According to r2SCAN, rhodium interstitial in amorphous Si2N2O (in the +1 charge state, mean over the most stable site of each cell) (remark: a learned potential made the glass; the guest binds to a flaw of the glass in some cells) has a Bader partial charge of rhodium of 0.35 e and a total magnetization of 1.3 μ_B. At the r2SCAN level, rhodium interstitial in amorphous MgSiO3 (q = 0 e, averaged over the simulation cells) (remark: a learned potential made the glass) shows a Q_Bader(Rh) at the saddle point of the migration path of -0.09 e, a transition-state total magnetic moment for migration of 1 μ_B, a distance from Rh to its nearest atom at the transition state of migration of 2.06 Å and a network deformation energy of the glass in the activated state of the diffusion hop of 1.82 eV. According to r2SCAN, rhodium at the nitrogen position (RhN) in Ta5N6 (P63/mcm, hexagonal) has a partial charge on rhodium from Bader analysis of -0.59 e, a Rh site moment, m(Rh) of 0 μ_B, a trace of the relaxation volume tensor of 6.4 Å^3, a d_min(Rh-N) of 2.42 Å and a d_min(Rh-Ta) of 2.48 Å. According to r2SCAN, interstitial Rh in a-SiCN:H with 21 at.% H (q = 0 e, averaged over the simulation cells) (remark: the glass is a bond-switching model; a saddle is unconfirmed) has a Q_Bader(Rh) at the saddle point of the migration path of -0.04 e, a transition-state total magnetic moment for migration of 1 μ_B, a distance from Rh to its nearest atom at the transition state of migration of 1.82 Å and a network deformation energy of the glass in the activated state of the diffusion hop of 1.01 eV. According to r2SCAN, vacancy-assisted rhodium migration in Mo3Si (Pm-3n, cubic) (substitutional on the Mo site, paired with V_Mo) has a Q_Bader(Rh), lowest-energy state of -0.61 e, a Rh magnetic moment in the lowest-energy configuration of 0 μ_B, a ΔV_rel (ground state) of -7.6 Å^3, a d_min(Rh-Si) in the lowest-energy configuration of 2.54 Å and a d_min(Rh-Mo) in the lowest-energy configuration of 2.62 Å. At the r2SCAN level, rhodium interstitial in amorphous GeS2 (q = 0 e, averaged over the simulation cells) (remark: a learned potential made the glass; the guest binds to a flaw of the glass in some cells) shows a Bader charge on the rhodium (Rh) atom before migration of 0.19 e, a N↑ − N↓ in the initial state of migration of 1 μ_B, a Rh nearest-neighbor distance before migration of 2.32 Å and an E_strain of the glass (initial state of migration) of 1.43 eV. According to r2SCAN, rhodium at the carbon position (RhC) in W2C (P-31m, trigonal) (most stable of the symmetry-inequivalent sites) has a partial charge on rhodium from Bader analysis of -0.99 e, a Rh site moment, m(Rh) of 0 μ_B, a trace of the relaxation volume tensor of 13.4 Å^3 and a d_min(Rh-W) of 2.32 Å.